TaIr2Cu in P4/mmm by SG4 → in-plane ρ0 × λ (⊥ c) 24.78 10⁻¹⁶ Ω m², ρλ along the c-axis 29.06 10⁻¹⁶ Ω m²
ordered Zn0.25Mg0.75 in #187 by BEEF-vdW → in-plane ρ0 × λ (⊥ c) 10.40 10⁻¹⁶ Ω m², ρλ along the c-axis 9.273 10⁻¹⁶ Ω m²
fcc Ir in #225, biaxial ε∥ = -1.6%, (111) plane by r2SCAN+D3(BJ) → in-plane ρ0 × λ (⊥ c) 3.702 10⁻¹⁶ Ω m², ρλ along the c-axis 3.524 10⁻¹⁶ Ω m², E_strain 20.23 meV/atom, half-trace of the in-plane stress tensor (compression negative) -14.96 GPa
LaPdAl in P-6m2, on the lattice of LaPdGa by DFT (PBEsol) → in-plane ρ0 × λ (⊥ c) 10.47 10⁻¹⁶ Ω m², ρλ along the c-axis 11.80 10⁻¹⁶ Ω m²
Zn2CuMo in #123 by DFT (r2SCAN) → in-plane ρ0 × λ (⊥ c) 10.13 10⁻¹⁶ Ω m², ρλ along the c-axis 12.23 10⁻¹⁶ Ω m²
Ni2TiLaGe2 in #164 by DFT (PBEsol) → in-plane ρ0 × λ (⊥ c) 17.70 10⁻¹⁶ Ω m², ρλ along the c-axis 14.75 10⁻¹⁶ Ω m², ν (Hill average) 0.279, polycrystalline longitudinal elastic wave velocity vl 5.338 km s⁻¹, transverse wave speed cT in a polycrystalline solid 2.957 km s⁻¹, Debye temperature ΘD from the average sound velocity 382.3 K
MgCuZn2 in I4/mmm by DFT (r2SCAN) → in-plane ρ0 × λ (⊥ c) 9.592 10⁻¹⁶ Ω m², ρλ along the c-axis 12.11 10⁻¹⁶ Ω m²
LiMoTa2 in #123, same cell size and shape as Ta2MoZn by DFT (r2SCAN) → in-plane ρ0 × λ (⊥ c) 8.063 10⁻¹⁶ Ω m², ρλ along the c-axis 10.80 10⁻¹⁶ Ω m²
PdV2 in #129 by DFT (PBEsol) → in-plane ρ0 × λ (⊥ c) 7.060 10⁻¹⁶ Ω m², ρλ along the c-axis 20.95 10⁻¹⁶ Ω m², ν (Hill average) 0.370, polycrystalline longitudinal elastic wave velocity vl 5.692 km s⁻¹, transverse wave speed cT in a polycrystalline solid 2.583 km s⁻¹, Debye temperature ΘD from the average sound velocity 364.1 K
CaF2-type NiSi2, (001) in-plane biaxial strain of +2%, no out-of-plane cell relaxation by DFT (r2SCAN) → in-plane ρ0 × λ (⊥ c) 13.34 10⁻¹⁶ Ω m², ρλ along the c-axis 14.02 10⁻¹⁶ Ω m², E_strain 10.82 meV/atom, half-trace of the in-plane stress tensor (compression negative) 6.327 GPa
SnMoTi2 in #123 by DFT (r2SCAN) → in-plane ρ0 × λ (⊥ c) 20.20 10⁻¹⁶ Ω m², ρλ along the c-axis 13.71 10⁻¹⁶ Ω m²
ordered RuGe0.5Sn0.5 in #123 by DFT (PBEsol) → in-plane ρ0 × λ (⊥ c) 15.16 10⁻¹⁶ Ω m², ρλ along the c-axis 18.22 10⁻¹⁶ Ω m²
GaV2C in #160, same cell size and shape as Ta2GaC by DFT (PBEsol) → in-plane ρ0 × λ (⊥ c) 12.06 10⁻¹⁶ Ω m², ρλ along the c-axis 28.07 10⁻¹⁶ Ω m²
ordered Mg0.5Zn0.5Pd in #123 by DFT (r2SCAN) → in-plane ρ0 × λ (⊥ c) 14.53 10⁻¹⁶ Ω m², ρλ along the c-axis 8.557 10⁻¹⁶ Ω m²
Cu4W in #87 by DFT (PBEsol) → in-plane ρ0 × λ (⊥ c) 12.72 10⁻¹⁶ Ω m², ρλ along the c-axis 13.60 10⁻¹⁶ Ω m², ν (Hill average) 0.410, polycrystalline longitudinal elastic wave velocity vl 4.614 km s⁻¹, transverse wave speed cT in a polycrystalline solid 1.805 km s⁻¹, Debye temperature ΘD from the average sound velocity 264.1 K
Pt2MgSi in #139, same cell size and shape as MgPt2Ga by DFT (PBEsol) → in-plane ρ0 × λ (⊥ c) 11.55 10⁻¹⁶ Ω m², ρλ along the c-axis 6.163 10⁻¹⁶ Ω m²